First-principles data

HoRu2SiC (Cmcm) | linear response in r²SCAN | electron-phonon coupling strength 0.40
Cd₂ZnTe₃ (Imm2) | r²SCAN+rVV10 | atomic volume 32 Å³ per atom
Ga₇BN₈ (Cm) | r²SCAN with the gap of HSE06, with independent particles | film k at 248 nm 0.25 | film RI at 248 nm 2.56
GeSe2 (P-3m1) | r²SCAN+rVV10 | crystal density 5.55 g/cm³ | E_hull (compound itself excluded from the hull) 129 meV per atom | atomisation energy per atom 3.33 eV atom⁻¹ | N(E_F) 0.07 per eV per atom [measured: GeSe2 (orthorhombic): density = 4.345 g/cm³; GeSe2 (phase not stated): cohesive energy = 3.14 eV per atom (heats of formation)]
Ge2Te3 (P-1) | r²SCAN+rVV10 | incompressibility 14 GPa
Rb2VF4 (I4/mmm) | r2SCAN meta-GGA | incompressibility 49 GPa
ordered CdSn₀.₅Si₀.₅As₂ (I4̄) | r2SCAN meta-GGA | crystal density 5.34 g/cm³ | E_hull (compound itself excluded from the hull) 3 meV per atom
ScAg₃ (Pmmn), (0 1 0) surface plane | r2SCAN meta-GGA | surface formation energy 1.2 J m⁻²
Y5Au2 (C2/c) | r2SCAN meta-GGA | atomic volume 28 Å³ per atom
cupric chromate (Cmcm) | r²SCAN+U | crystal density 4.23 g/cm³ | E_hull (compound itself excluded from the hull) -36 meV per atom
Cd₃BeSe₄ (I4̄2m) | HSE06 hybrid DFT | computed energy band gap 2.0 eV
stannous hydroxychloride (P1̄) | an optimally tuned hybrid (PBE-based) | short-range HFX fraction α_SR (tuned) 37.1 % | mean-square spread of the Wannier orbital chosen for optimal tuning 1.75 Å²
Ag2SnTe2Se (Cmc21) | r2SCAN meta-GGA | shear modulus 12 GPa | elastic modulus (E) 33 GPa
SrMg₄Tl₂ (P4₂/mnm) | r2SCAN meta-GGA | net magnetic moment μ 0.0 μB/atom
Ag2MgSiTe4 (I-42m), (001) surface | r²SCAN+rVV10 | E_vac − E_VBM 5.2 eV
half-Heusler NbRuSb (F4̄3m) | r2SCAN meta-GGA | crystal density 8.97 g/cm³ | E_hull (compound itself excluded from the hull) -215 meV per atom | atomisation energy per atom 5.62 eV atom⁻¹
Ag2CdSnS4 (Pmn21) | AMSET without the carriers' screening of phonons (r²SCAN's bands fitted to HSE06's, with spin-orbit coupling) | polar optical phonon (POP) fraction of intrinsic electron scattering at 600 K 93 % | n-type power factor anisotropy at 600 K (AMSET, best-axis peak over worst-axis value at the same doping) 1.1 | peak n-type thermoelectric power factor S²σ at 600 K along the most favorable axis, from AMSET 4.2 μW/(cm K²) | electrical conductivity σ calculated with AMSET for 10¹⁹ cm⁻³ electron doping at 600 K 120 S/cm | electron drift mobility μ computed using AMSET at a carrier density of 10¹⁹ cm⁻³ and 600 K 75 cm²/(V s)
spinel dimagnesium silicate | r2SCAN meta-GGA | formation energy from the elements -3.0 eV atom⁻¹ [measured: formation enthalpy = -512 kcal/mol (spinel, 298 K)]
Mn₂Ga₅ (P4/mbm) | r2SCAN meta-GGA | incompressibility 83 GPa
RbBiZnTe3 (Cmcm) | r²SCAN+rVV10 | maximum acousto-optic figure of merit M_2 for longitudinal waves 678.75 10⁻¹⁵ s³/kg | largest Brillouin scattering figure of merit n⁷p²/ρv 11372 10⁻⁹ m² s/kg | pressure dependence of the mean index of refraction d⟨n⟩/dP 70.64 10⁻³ per GPa | largest stress-optical coefficient 98.34 per TPa
ordered InSb₀.₇₅As₀.₂₅ (I4̄2m) | r²SCAN+rVV10 | crystal density 5.67 g/cm³ | E_hull (compound itself excluded from the hull) 8 meV per atom | atomisation energy per atom 2.99 eV atom⁻¹ | N(E_F) 0.00 per eV per atom
HgBeSe₂ (I4̄2d) | r²SCAN+rVV10 | atomic volume 22 Å³ per atom
PuGe3 (Pm-3m) | r2SCAN meta-GGA | formation energy from the elements -0.4 eV atom⁻¹
Zn₂OTe (I4̄2d) | r2SCAN meta-GGA | shear modulus 31 GPa | elastic modulus (E) 84 GPa
YCu₄Zn₂ (I4/mmm) | r2SCAN meta-GGA | shear modulus 42 GPa | elastic modulus (E) 111 GPa
Ca₂CuGe₂ (C2/m) | r2SCAN meta-GGA | net magnetic moment μ 0.0 μB/atom
Pb2Te3 (C2/c) | HSE06 hybrid DFT | computed energy band gap 0.8 eV
barium gallate (P2₁/m) | r2SCAN meta-GGA | formation energy from the elements -2.3 eV atom⁻¹
bismuth iron molybdate (C2/c), temperature: 600 | r²SCAN+U (remark: without scattering by spins) | maximum directional κ_L at 600 K from the r2SCAN+U phonon Boltzmann transport equation 1.32 W/m-K | orientation-averaged κ_ph at 600 K with all elements monoisotopic (Boltzmann transport, r2SCAN with a Hubbard U correction) 1.11 W/m-K | κ_L along a at 600 K (BTE, r2SCAN+U) 1.14 W/m-K | b-axis κ_L at 600 K from the phonon BTE with r2SCAN+U 0.93 W/m-K | lattice thermal conductivity along the c axis at 600 K (BTE, r2SCAN+U) 1.31 W/m-K
LaAsP4 (P21/m) | strained cells' levels (r²SCAN, without spin-orbit coupling) | CBM deformation potential E_def 2.5 eV
PrPa₂O₆ (P3̄m1) | HSE06 hybrid DFT (remark: 4f levels left out) | computed energy band gap 0.0 eV
BaRh₂Si₉ (C2/c) | r2SCAN meta-GGA | TDDFT absorption depth at 30.4 nm 46.3 nm | TDDFT absorption depth at 58.4 nm 17.0 nm | reflectance at a wavelength of 30.4 nm from time-dependent density functional theory 0.43 % | reflectance at a wavelength of 58.4 nm from time-dependent density functional theory 10.2 %